Calculated properties

ZrN in #225, under a constant hydrostatic pressure of 8 GPa, in tension along [111], other stresses relaxed, stress and strain counted from the hydrostatic state by DFT-PBEsol (remark: past the first instability in r2SCAN) → true tensile stress at 37.5% strain 101.0 GPa, true tensile stress at 40% strain 102.9 GPa, true tensile stress at 42.5% strain 103.4 GPa, true tensile stress at 45% strain 102.3 GPa, true tensile stress at 47.5% strain 99.7 GPa
HfC in #225, in tension along [111], other stresses relaxed by RPBE → true tensile stress at 15% strain 53.0 GPa
CdS in #186, wurtzite structure, in tension along [2-1-10], other stresses relaxed by DFT-PBEsol → true tensile stress at 1% strain 0.49 GPa, true tensile stress at 2.5% strain 1.23 GPa, true tensile stress at 5% strain 2.37 GPa, true tensile stress at 7.5% strain 3.45 GPa, true tensile stress at 10% strain 4.40 GPa, true tensile stress at 12.5% strain 5.23 GPa
KTaO3 in Pm-3m, cubic perovskite structure, in tension along [110], other stresses relaxed by DFT (r2SCAN) (remark: run without spin, though a magnetic state lies lower at the highest stress; past the first instability in r2SCAN) → true tensile stress at 1% strain 3.01 GPa, true tensile stress at 2.5% strain 7.42 GPa, true tensile stress at 5% strain 14.5 GPa, true tensile stress at 7.5% strain 21.2 GPa, true tensile stress at 10% strain 27.5 GPa, true tensile stress at 12.5% strain 33.4 GPa
FeAl in #221, in tension along [111], other stresses relaxed by DFT-PBEsol → true tensile stress at 15% strain 28.5 GPa
VN in #225, in tension along [110], other stresses relaxed by RPBE (remark: in r2SCAN the structure is unstable, or nearly so, even before it's strained) → true tensile stress at 1% strain 3.57 GPa, true tensile stress at 2.5% strain 8.36 GPa, true tensile stress at 5% strain 14.6 GPa, true tensile stress at 7.5% strain 17.8 GPa, true tensile stress at 10% strain 20.5 GPa, true tensile stress at 12.5% strain 24.7 GPa
BaSnO$_{3}$ in #221, cubic perovskite structure, in tension along [111], other stresses relaxed by DFT (r2SCAN) (remark: past the first instability in r2SCAN) → true tensile stress at 12.5% strain 24.7 GPa, true tensile stress at 15% strain 28.0 GPa, true tensile stress at 17.5% strain 30.9 GPa, true tensile stress at 20% strain 33.3 GPa, true tensile stress at 22.5% strain 35.2 GPa, true tensile stress at 25% strain 36.5 GPa
TaC in #225, in tension along [111], other stresses relaxed by DFT (r2SCAN) → true tensile stress at 1% strain 4.81 GPa, true tensile stress at 2.5% strain 11.9 GPa, true tensile stress at 5% strain 23.5 GPa, true tensile stress at 7.5% strain 33.8 GPa, true tensile stress at 10% strain 43.5 GPa
PdSi in #62, MnP-type structure, axes b < a < c, in tension along [100], other stresses relaxed by DFT (r2SCAN) (remark: past the first instability in r2SCAN) → true tensile stress at 15% strain 13.6 GPa, true tensile stress at 17.5% strain 14.7 GPa, true tensile stress at 20% strain 14.3 GPa
NiSi in #62, MnP-type structure, axes b < a < c, in uniaxial strain normal to (010), lateral lattice held by RPBE (remark: not well converged with the k-mesh, so an early peak may not be real; past the first instability in r2SCAN) → true tensile stress at 15% strain 22.8 GPa, true tensile stress at 18% strain 25.2 GPa, true tensile stress at 21% strain 26.9 GPa, true tensile stress at 24% strain 28.3 GPa, true tensile stress at 27% strain 29.4 GPa, true tensile stress at 30% strain 30.2 GPa
InP in #216, under a constant hydrostatic pressure of 4 GPa, in tension along [100], other stresses relaxed, stress and strain counted from the hydrostatic state by RPBE (remark: past the first instability in r2SCAN) → true tensile stress at 25% strain 17.0 GPa
NbN in #225, under a constant hydrostatic pressure of 4 GPa, in tension along [100], other stresses relaxed, stress and strain counted from the hydrostatic state by DFT (r2SCAN) (remark: in r2SCAN the structure is unstable, or nearly so, even before it's strained) → true tensile stress at 1% strain 6.41 GPa, true tensile stress at 2.5% strain 14.3 GPa, true tensile stress at 5% strain 23.7 GPa, true tensile stress at 7.5% strain 28.9 GPa, true tensile stress at 10% strain 32.2 GPa, true tensile stress at 12.5% strain 33.1 GPa
Cu in #225, periodically ordered alloy containing 1 Pb_Cu per 16 Cu lattice sites, neutral Cu15Pb cell of symmetry Im-3m, in tension along [110], other stresses relaxed by RPBE → true tensile stress at 1% strain 0.87 GPa, true tensile stress at 2.5% strain 1.90 GPa, true tensile stress at 5% strain 2.84 GPa, true tensile stress at 6.2% strain 3.05 GPa, true tensile stress at 6.9% strain 3.11 GPa, true tensile stress at 7.5% strain 3.06 GPa
Co in #225, in tension along [110], other stresses relaxed by DFT-PBEsol (remark: past the first instability in PBEsol) → true tensile stress at 6.2% strain 12.8 GPa, true tensile stress at 7.5% strain 13.6 GPa, true tensile stress at 8.6% strain 13.9 GPa, true tensile stress at 10% strain 13.5 GPa, true tensile stress at 12.5% strain 9.50 GPa
Ge in #227, periodically ordered alloy containing 1 Se_Ge per 16 Ge lattice sites, neutral Ge15Se cell of symmetry F-43m, in tension along [111], other stresses relaxed by DFT (r2SCAN) → true tensile stress at 1% strain 0.84 GPa, true tensile stress at 2.5% strain 2.02 GPa, true tensile stress at 5% strain 4.18 GPa, true tensile stress at 7.5% strain 6.05 GPa, true tensile stress at 10% strain 7.58 GPa, true tensile stress at 12.5% strain 8.90 GPa
Si in #227, periodically ordered alloy containing 1 N_Si per 16 Si lattice sites, neutral Si15N cell of symmetry R3m, in tension along [111], other stresses relaxed by DFT (r2SCAN) (remark: run without spin, though a magnetic state lies lower at the highest stress; the cell distorts with no load, and only one orientation of that was followed) → true tensile stress at 15% strain 17.2 GPa, true tensile stress at 17.5% strain 17.7 GPa, true tensile stress at 20% strain 17.2 GPa